Simulation summary

Co3InSn2 in P6/mmm was studied in DFT (r2SCAN), where its D_calc equals 8.52 g/cm^3, its cohesive energy equals 3.79 eV per atom and its density of states at the Fermi level equals 0.35 per eV per atom.
YbCoIn5 in P4/mmm was studied in DFT (r2SCAN), where its D_calc equals 8.73 g/cm^3, its E_compound − E_competing phases equals 2 meV atom⁻¹, its cohesive energy equals 2.96 eV per atom and its density of states at the Fermi level equals 0.43 per eV per atom.
LaYS3 in Cmcm was studied in r²SCAN+rVV10, where its D_calc equals 4.43 g/cm^3, its E_compound − E_competing phases equals 5 meV atom⁻¹ and its cohesive energy equals 6.06 eV per atom.
Cs3AlO3 in C2/m was studied in DFT (r2SCAN), where its D_calc equals 4.93 g/cm^3, its E_compound − E_competing phases equals 8 meV atom⁻¹ and its cohesive energy equals 4.11 eV per atom.